Calculated properties

CsNaCl2 (Cmcm) | PBEsol | mean atomic volume: 29.9 Å³/atom